Simulation summary

LDA predicts that monoclinic CdI2Cl (space group C2) has a compression modulus of 12 GPa.